- AgAu3Ni2Pd4 (C2/m, monoclinic): r²SCAN (remark: the magnetic order is undecided) magnetization M 0.3 μB/atom
- Ge4Si3Sn (Amm2, orthorhombic): HSE06 theoretical energy band gap 0.5 eV